Compound; Symmetry; System; Functional; Distance between the Cu-Cu neighbours that the load stretches most (at 8.1% tensile strain) [Å]; Distance between the Cu-Cu neighbours that the load stretches most (at 8.8% tensile strain) [Å]; Distance between the Cu-Cu neighbours that the load stretches most (at 10% tensile strain) [Å]
Cu; Fm3̄m, No. 225; ordered Ag-for-Cu substitution (1 per 16 Cu sites), Cu₁₅Ag (neutral, Im-3m), loaded in tension along [110] with the transverse and shear stresses relaxed; DFT-r2SCAN; 2.764; 2.785; 2.827